a pair of neutral Al and Cs atoms in vacuum (lowest state found, impact parameter b = 0, vs. E_cm) was studied in scalar-relativistic ωB97M-V (remark: not checked against measurements), where its internuclear separation at closest approach for E = 1000 eV equals 0.554 Å and its internuclear separation at closest approach for E = 3000 eV equals 0.3708 Å.
A C atom (bonded to 3 H and Si; C-Si 1.85 Å; one of 2 alike) of intact adsorbed SiMe3(OMe) on clean (0001)-oriented α-Al2O3 surface (surface coverage 0.73 nm⁻²) was studied in HSE06 ΔSCF on r2SCAN+rVV10 geometries (remark: not checked against measurements; at best metastable, as a reacted form is lower), where its core-level C 1s binding-energy shift (relative to C bonded to 3 H and Si in gaseous SiMe3(OMe)) equals -0.26 eV.
The band of the O-C stretch of CH3 bonded to O (mixed with the skeletal bend at Si bonded to C and three O; 2 modes per cell) at the reacting site after the step O-H* + SiPh(OMe)3 → O-SiPh(OMe)2* + MeOH on low-cristobalite SiO2(101) (single-silanol coverage: 4.9 nm⁻²) (cell area 1.6 nm²) was studied in r2SCAN+rVV10 (remark: such values missed their lab check in r2SCAN+rVV10; the product may have lower forms), where its intensity-weighted band center in the harmonic approximation equals 1089 1/cm and its harmonic frequency with H replaced by D equals 1103 1/cm.
Within r2SCAN+rVV10, one CH4 molecule in B/P co-doped amorphous silica (3 B and 2 P per 14 Si, Si28B6P4O75 supercell) (static, min.-energy site, 1 cell, d(center–nearest atom) = 2.93 Å in pristine glass, min. contact d(H···O) = 2.55 Å) (remark: the glass is a bond-switching model) is found to have a net molecular charge (Bader) of 0.00 e, a max. bond length (molecule) of 1.093 Å, a largest atomic displacement u_max (glass atoms only) of 0.11 Å and a distortion energy of the glass matrix of 0.01 eV.
Within PBE0-D3(BJ)//ωB97X-D3(BJ), the gas-phase dissociative ionization e⁻ + HNsBu2 → CH3CH2CH(CH3)NH + CH3CHCH2CH3⁺ + 2 e⁻ (parent molecule: di-sec-butylamine) is found to have a thermochemical threshold E_th(0 K) of 10.44 eV.
Within RPBE//rev-vdW-DF2, the reaction Ti(NH2)Br4* → TiBr4* + NH2* on N/Ti-terminated TiN(100) (remark: this method puts whole depositions too far uphill) is found to have a ΔE_rxn (species adsorbed separately) of -0.02 eV.
Within r2SCAN, oxygen as an impurity at the asymmetrical 77° (9 -5 -4 -3)//(-3 8 -5 -7) boundary in h.c.p. ruthenium (lowest-energy configuration from the search, coverage 8.69 nm⁻²) (remark: the solute changed the boundary's structure; a lower structure may exist) is found to have a min. O-Ru interatomic distance, d_min of 1.94 Å, a Bader charge averaged over the oxygen impurity atoms of -0.89 e and a mean atomic volume of the O solutes from Voronoi tessellation of 11.7 Å³.
Within r2SCAN on r2SCAN+rVV10 geometries, a B atom (in B2H6; bonded to 3 H, and to N of the surface) of reacted B2H6 (rearranged) on amorphous Si3N4 with 4.3 NH2 and 4.3 NH per nm² (coverage 0.86 per nm²) (remark: one small patch, and a learned potential made the glass; the surface is metastable, as it has a lower form; other products may be lower) is found to have a ground-state q_Bader(B) of 1.88 e, a Bader charge of B with the core hole (hole charge included) of 0.26 e and a gain in QTAIM electron population of the adsorbate due to the core hole (exaggerates the charge transfer) of 0.51.
dissociative ionization of gas-phase BHF2 by electron impact to give BHF⁺ + F + 2e⁻ was studied in B2GP-PLYP-D3(BJ)//ωB97X-D3(BJ) (remark: not checked against measurements), where its thermochemical threshold E_th(0 K) equals 15.28 eV.
Within ωB97X-D3(BJ), gaseous BCl2(SMe) (name: dichloro(methanethiolato)borane) is found to have a B–Cl distance (center to ligand) of 1.751 Å, an internuclear separation R(B–S) of 1.774 Å, a Cl–B–Cl valence angle of 119 degrees, a θ_min(Cl–B–S) of 118 degrees and a largest ∠Cl–B–S of 123 degrees.
An ordered monolayer of the thiol C11H24S (R-SH → RS* + ½ H2, R = undecyl) on clean Cu(100) single-crystal surface (3.94 molecules per square nanometre, with 1 in the computational cell) was studied in rev-vdW-DF2 (remark: without the metal adatoms that real thiolates bind), where its gauche defect count of the molecular tails equals 0 per cell, its mean number of surface anchoring bonds equals 4 per molecule and its average S–Cu bond length (molecule–surface) equals 2.39 Å.
an isolated pair of neutral Sc and Cs atoms (lowest electronic state found, relative to the separate atoms) was studied in scalar-relativistic ωB97M-V (remark: not checked against measurements), where its interaction potential at an internuclear distance of 2 Å equals 5.874 eV, its interaction potential at an internuclear distance of 2.2 Å equals 2.907 eV, its interaction potential at an internuclear distance of 2.4 Å equals 1.449 eV, its interaction potential at an internuclear distance of 2.6 Å equals 0.726 eV, its interaction potential at an internuclear distance of 2.8 Å equals 0.346 eV and its interaction potential at an internuclear distance of 3 Å equals 0.140 eV.